{"compound": "Si3N4", "system": "N PKA, β-Si3N4 structure, off the threefold axes, bonded to 3 Si, 182-atom cell at 0 K, kicked about 3° off [10-10], 74° from pointing at a bonded neighbour, on a line that passes 0.2 Å from the N atom 4.2 Å ahead, one trajectory after a recoil of 20.6 eV", "method": "HSE06 on r2SCAN geometries", "remark": "not checked against measurements", "potential energy over the perfect crystal's (at the trajectory's highest frame) [eV]": 17.56}
{"compound": "SiO2", "system": "O PKA, α-quartz structure, bonded to 2 Si, 180-atom cell at 0 K, kicked along [1 -0.75 -0.25 0.2], 66° from pointing at a bonded neighbour, on a line that passes 1.4 Å from the O atom 3.0 Å ahead, one trajectory after a recoil of 17.2 eV", "method": "PBEsol on r2SCAN geometries", "remark": "not checked against measurements; may be off, as a trajectory didn't conserve energy well", "potential energy over the perfect crystal's (at the trajectory's highest frame) [eV]": 12.80}
{"compound": "GaAs", "space_group": "F-43m, #216", "system": "As PKA, bonded to 4 Ga, 144-atom cell at 0 K, kicked along [0.75 0.4 1], 54° from pointing at a bonded neighbour, on a line that passes 1.3 Å from the As atom 3.8 Å ahead, one trajectory after a recoil of 14.3 eV", "method": "HSE06 on r2SCAN geometries", "remark": "not checked against measurements", "potential energy over the perfect crystal's (at the trajectory's highest frame) [eV]": 12.58}
{"compound": "SiC", "space_group": "F-43m", "system": "recoiling C atom, bonded to 4 Si, 184-atom cell at 0 K, kicked about 3° off [100], 52° from pointing at a bonded neighbour, on a line that passes 0.2 Å from the C atom 4.3 Å ahead, one trajectory after a recoil of 18.8 eV", "method": "RPBE on r2SCAN geometries", "remark": "not checked against measurements", "potential energy over the perfect crystal's (at the trajectory's highest frame) [eV]": 15.69}
{"compound": "Si2N2O", "system": "N PKA, sinoite structure, axes c < b < a, bonded to 3 Si, 200-atom cell at 0 K, kicked along [0.34 0.45 -1], 51° from pointing at a bonded neighbour, on a line that passes 1.3 Å from the Si atom 1.1 Å ahead, one trajectory after a recoil of 17.2 eV", "method": "HSE06 on r2SCAN geometries", "remark": "not checked against measurements", "potential energy over the perfect crystal's (at the trajectory's highest frame) [eV]": 15.20}
{"compound": "MgO", "space_group": "Fm-3m, #225", "system": "O PKA, bonded to 6 Mg, 184-atom cell at 0 K, kicked about 3° off [211], 33° from pointing at a bonded neighbour, on a line that passes 1.1 Å from the Mg atom 1.8 Å ahead, one trajectory after a recoil of 74 eV", "method": "PBEsol on r2SCAN geometries", "remark": "not checked against measurements; the pseudopotentials are a few % off in the closest collision", "potential energy over the perfect crystal's (at the trajectory's highest frame) [eV]": 49.60}
{"compound": "Si", "space_group": "Fd-3m, #227", "system": "Si PKA, bonded to 4 Si, 144-atom cell at 0 K, kicked about 3° off [-1-1-1], 69° from pointing at a bonded neighbour, on a line that passes 2.0 Å from the Si atom 4.0 Å ahead, one trajectory after a recoil of 10.9 eV", "method": "PBEsol on r2SCAN geometries", "remark": "not checked against measurements", "potential energy over the perfect crystal's (at the trajectory's highest frame) [eV]": 8.11}
{"compound": "AlN", "space_group": "P63mc", "system": "recoiling N atom, wurtzite structure, bonded to 4 Al, 192-atom cell at 0 K, kicked about 3° off [10-10], 59° from pointing at a bonded neighbour, on a line that passes 0.5 Å from the Al atom 3.6 Å ahead, one trajectory after a recoil of 15.7 eV", "method": "r2SCAN molecular dynamics", "potential energy over the perfect crystal's (at 2.29 fs) [eV]": 0.99, "potential energy over the perfect crystal's (at 3.83 fs) [eV]": 2.32, "potential energy over the perfect crystal's (at 5.39 fs) [eV]": 3.78, "potential energy over the perfect crystal's (at 7.88 fs) [eV]": 5.80, "potential energy over the perfect crystal's (at 11.59 fs) [eV]": 8.45, "potential energy over the perfect crystal's (at 17.26 fs) [eV]": 11.24}
{"compound": "SiGe", "space_group": "F-43m, #216", "system": "Ge PKA, bonded to 4 Si, 144-atom cell at 0 K, kicked along [0.17 -1 0.01], 48° from pointing at a bonded neighbour, on a line that passes 1.6 Å from the Si atom 4.3 Å ahead, one trajectory after a recoil of 18.8 eV", "method": "r2SCAN molecular dynamics", "potential energy over the perfect crystal's (at 6.12 fs) [eV]": 1.09, "potential energy over the perfect crystal's (at 7.76 fs) [eV]": 1.66, "potential energy over the perfect crystal's (at 12.87 fs) [eV]": 3.47, "potential energy over the perfect crystal's (at 18.37 fs) [eV]": 4.65, "potential energy over the perfect crystal's (at 26.3 fs) [eV]": 5.64, "potential energy over the perfect crystal's (at 39.11 fs) [eV]": 7.39}
{"compound": "Al2O3", "system": "recoiling Al atom, corundum structure, bonded to 6 O, 190-atom cell at 0 K, kicked along [0.57 0.43 -1 -0.31], 3° from pointing at a bonded neighbour, on a line that passes 0.1 Å from the O atom 1.9 Å ahead, one trajectory after a recoil of 39.1 eV", "method": "r2SCAN molecular dynamics", "potential energy over the perfect crystal's (at 36.37 fs) [eV]": 24.80, "potential energy over the perfect crystal's (at 53.55 fs) [eV]": 25.61, "potential energy over the perfect crystal's (at 81.15 fs) [eV]": 25.39, "potential energy over the perfect crystal's (at 122.17 fs) [eV]": 22.33, "potential energy over the perfect crystal's (at 181.43 fs) [eV]": 22.07}
{"compound": "HfO2", "system": "O PKA, monoclinic baddeleyite structure, axes a < b < c, β = 99°, bonded to 3 Hf, 192-atom cell at 0 K, kicked about 3° off the line of one of its bonds, away from that neighbour, 33° from pointing at a bonded neighbour, 112° from the c axis, on a line that passes 1.0 Å from the O atom 2.3 Å ahead, one trajectory after a recoil of 29.7 eV", "method": "HSE06 on r2SCAN geometries", "remark": "not checked against measurements", "potential energy over the perfect crystal's (at the trajectory's highest frame) [eV]": 21.83}
{"compound": "Ge", "space_group": "Fd-3m", "system": "recoiling Ge atom, bonded to 4 Ge, 144-atom cell at 0 K, kicked about 3° off [111], 3° from pointing at a bonded neighbour, on a line that passes 0.1 Å from the Ge atom 2.5 Å ahead, one trajectory after a recoil of 11.9 eV", "method": "r2SCAN meta-GGA", "remark": "not checked against measurements", "potential energy over the perfect crystal's (at the trajectory's highest frame) [eV]": 9.36}